Sn2Si2CGe3 (Cmm2), P substituting for C (next to 4 Sn), 25% P by DFT (PBEsol) → density of states N(E) averaged over approximately EF ± 0.4 eV 0.114 states/eV per atom
Hf3InN (Cmcm), Sn substituting for In, 1 in 6 by MGGAC → density of states N(E) averaged over approximately EF ± 0.4 eV 0.449 states/eV per atom
HfZr4Zn3 (P4/mmm), W substituting for Zr (next to 4 Hf, 4 Zn and 4 Zr), 1 in 16 by HISS (remark: doubtful: it relaxed to a cell whose proportions differ from the given one's by over 8%) → density of states N(E) averaged over approximately EF ± 0.4 eV 0.558 states/eV per atom
Al2Zr2Hf2C5 (Cm), Si_Al defect (4-fold site), 1 out of 6 by DFT (r2SCAN) → density of states N(E) averaged over approximately EF ± 0.4 eV 0.250 states/eV per atom
CdSb2 (P-3m1) by DFT (PBEsol) → density of states N(E) averaged over approximately EF ± 0.4 eV 0.449 states/eV per atom
Pt2B (P63/mmc), Na_Pt defect, 1 out of 16 by DFT (PBEsol) → density of states N(E) averaged over approximately EF ± 0.4 eV 0.446 states/eV per atom
Cu3Sr2Se2O2 (I4/mmm) by r²SCAN+SOC (remark: doubtful: a missing or small moment may come from starting with too little spin, or none) → density of states N(E) averaged over approximately EF ± 0.4 eV 0.274 states/eV per atom
IrRuO4 (I41md) by vdW-DF2 → density of states N(E) averaged over approximately EF ± 0.4 eV 0.481 states/eV per atom